Computed values

gas-phase reaction Ir(EtCp)(CO)2 → Ir(CO)2 + EtCp
functional: ωB97M-V//PBE0-D3(BJ)
remark: not checked against measurements; spin-orbit coupling is treated only roughly
enthalpy of bond dissociation at 298 K: 381.2 kJ/mol
Gibbs free energy of reaction at 298 K and 1 bar: 326 kJ/mol
Gibbs free energy of reaction at 500 K and 1 bar: 287 kJ/mol
Gibbs free energy of reaction at 700 K and 1 bar: 248 kJ/mol

gas-phase reaction AsCl2(NiPr2) → AsCl2 + NiPr2
functional: r2SCAN-D4//PBE0-D3(BJ)
remark: not checked against measurements
enthalpy of bond dissociation at 298 K: 221.4 kJ/mol

gas-phase reaction AlH2Br → AlHBr + H
functional: PBE0-D3(BJ)
remark: not checked against measurements
enthalpy of bond dissociation at 298 K: 327.4 kJ/mol
reaction entropy change at 298 K, 1 bar: 120 J/(mol K)

gas-phase reaction S(OH)2 → S(OH) + OH
functional: ωB97M-V//PBE0-D3(BJ)
remark: not checked against measurements
enthalpy of bond dissociation at 298 K: 312.8 kJ/mol
Gibbs free energy of reaction at 298 K and 1 bar: 267 kJ/mol
Gibbs free energy of reaction at 500 K and 1 bar: 235 kJ/mol
Gibbs free energy of reaction at 700 K and 1 bar: 204 kJ/mol

the gas-phase reaction Co(CO)3 → Co(CO)2 + CO
functional: ωB97M(2)//PBE0-D3(BJ)
remark: this method missed its lab check
enthalpy of bond dissociation at 298 K: 149.2 kJ/mol

gas-phase reaction Hf(nPr)(NMe2)3 → Hf(NMe2)3 + nPr
functional: ωB97M(2)//PBE0-D3(BJ)
remark: not checked against measurements
enthalpy of bond dissociation at 298 K: 321.1 kJ/mol

the gas-phase reaction Ti(OMe)4(C2H4) → Ti(OMe)4 + C2H4
functional: CCSD(T)//PBE0-D3(BJ)
remark: not checked against measurements; a ligand is only loosely held
enthalpy of bond dissociation at 298 K: 11.5 kJ/mol

gas-phase reaction Cu(C5Me5)2 → Cu(C5Me5) + C5Me5
functional: ωB97M(2)//PBE0-D3(BJ)
remark: not checked against measurements; the functionals disagree widely
enthalpy of bond dissociation at 298 K: 237.6 kJ/mol

gas-phase reaction GaPh3 → GaPh2 + Ph
functional: PBE0-D3(BJ)
remark: not checked against measurements
enthalpy of bond dissociation at 298 K: 358.1 kJ/mol
reaction entropy change at 298 K, 1 bar: 207 J/(mol K)

the gas-phase reaction AlMe2(OSiH3) → AlMe2 + OSiH3
functional: ωB97M(2)//PBE0-D3(BJ)
remark: not checked against measurements
enthalpy of bond dissociation at 298 K: 576.8 kJ/mol

gas-phase reaction NH2Br → NH2 + Br
functional: ωB97M(2)//PBE0-D3(BJ)
remark: not checked against measurements
enthalpy of bond dissociation at 298 K: 214.9 kJ/mol

the gas-phase reaction Cu(nacnac)(CNMe) → Cu(nacnac) + CNMe, CNMe: methyl isocyanide, nacnac: N,N'-dimethyl-2,4-pentanediiminato
functional: ωB97M-V//PBE0-D3(BJ)
remark: this method missed its lab check
enthalpy of bond dissociation at 298 K: 129.5 kJ/mol
Gibbs free energy of reaction at 298 K and 1 bar: 90 kJ/mol
Gibbs free energy of reaction at 500 K and 1 bar: 60 kJ/mol
Gibbs free energy of reaction at 700 K and 1 bar: 30 kJ/mol